Computed values

At the HSE06 on r2SCAN+rVV10 geometries level, a free-standing (001) film of 6 cation layers cut from polar orthorhombic (Pca21) HfO2 (polar axis c, with 2 × (O added as a peroxide) on each face per 26 Å² cell, faces named by its polarization as cut) (remark: not checked against measurements) shows a polymorph energy of the bulk from which the slab was cut, measured from the monoclinic (P21/c) bulk of 72.4 meV per cation. At the HSE06 on r2SCAN+rVV10 geometries level, a substrate-free ZrO₂ film with a thickness of 3 cation layers, cut parallel to the (010) plane of the polar Pca21 crystal (polar axis ∥ c, adsorbate-free) (remark: not checked against measurements) shows a polymorph energy of the bulk from which the slab was cut, measured from the monoclinic (P21/c) bulk of 62.7 meV per cation.